Q: What does r²SCAN, from the optical spectrum give for Sr3YIr8 (No. 160)?
A: The Drude plasma frequency is 3.12 eV.

Q: What does DD-r²SCANH with spin-orbit coupling give for MgCd2Se3 (Imm2)?
A: The DD-r2SCANH minimum direct gap minus fundamental gap is 0.00 eV.

Q: What does a model fitted to full electron-phonon transport (PBEsol, on bands fitted to HSE06's) give for ZrSiO4 (I41/amd) (carriers: electrons)?
A: The optimized power factor S²σ for electron doping (directional mean, model calibrated on full matrix elements) is 11 μW/(cm K²).

Q: What does r²SCAN+rVV10 give for the Sb2I2F11 (11-1) surface (No. 5)?
A: The surface formation energy is 0.2 J/m².

Task: estimate the r²SCAN+rVV10 result for ordered Mg0.25Zn0.75O (No. 31).
Answer: ρ_calc 5.04 g/cm³, signed distance to the hull of all other phases (positive above) 30 meV atom⁻¹ and cohesive energy (E_coh) 4.26 eV per atom

Q: What does r2SCAN meta-GGA give for the Sc2MgGe2 (210) surface (No. 127)?
A: The surface formation energy is 1.4 J/m².

Q: What does Boltzmann equation in r²SCAN+rVV10 give for hexagonal yttrium oxysulfide?
A: The off-diagonal fraction κOD/κL at room temperature (BTE, r2SCAN) is 0.66 %, the lattice thermal conductivity anisotropy ratio κ_max/κ_min at room temperature (BTE, r2SCAN) is 1.42, the lattice thermal conductivity along the least conductive direction at room temperature (BTE, r2SCAN) is 13.75 W m⁻¹ K⁻¹, the mean ratio of phonon line width to phonon frequency at room temperature (DFT-BTE, r2SCAN) is 1.01 % and the orientation-averaged phonon thermal conductivity at room temperature from r²SCAN Boltzmann transport calculations is 17.57 W m⁻¹ K⁻¹.

Task: estimate the r2SCAN meta-GGA result for ordered CuBSe1.5S0.5 (No. 5).
Answer: ρ_calc 5.38 g/cm³, signed distance to the hull of all other phases (positive above) 43 meV atom⁻¹ and cohesive energy (E_coh) 4.08 eV per atom